| Compound | Symmetry | Method | Remark | Alloy formation enthalpy from the R-3c parent compounds Lu2S3 and Lu2O3 [meV/atom] |
|---|---|---|---|---|
| Lu2SO2 | Ima2 | PBEsol | doubtful: the cell and its end members may not have kept one structure | 33.15 |